bare TiN(100) versus amorphous HfO2 with 6.7 OH per nm², initial uptake of tetrakis(dimethylamido)hafnium after the inhibitor (dimethylamino)trimethylsilane (100 Pa; a full layer wherever it stays), precursor at 10 Pa
functional: transition-state theory on optB88-vdW//r2SCAN+rVV10 (no better than guessing on published processes)
remark: r2SCAN+rVV10 missed its lab check on sticking probabilities; first steps on ideal surfaces, not a film's selectivity; one patch of a glass that a learned potential made; the limits are for a further step that takes 1 s or no time; this approach missed its lab check on selectivity; uptake on HfO2 is rough; uptake on TiN(100) may be too high
lower bound on log₁₀(r_TiN(100)/r_HfO2) at 150 °C: 1.2
lower bound on log₁₀(r_TiN(100)/r_HfO2) at 250 °C: 3.1
upper estimate of the log10 relative uptake rate, TiN (100) versus HfO2, at 150 °C: 14.2
upper estimate of the log10 relative uptake rate, TiN (100) versus HfO2, at 250 °C: 13.4